Computed values

Task: estimate the optB88-vdW//rev-vdW-DF2 result for the reaction Al(C2H5)(CH3O)* → Al(CH3O)* + C2H5* on Al-terminated D0₂₃-ZrAl3(110) (remark: the same calculation in rev-vdW-DF2 missed its lab check).
Answer: barrier height from the adsorbed reactant to the transition state 0.89 eV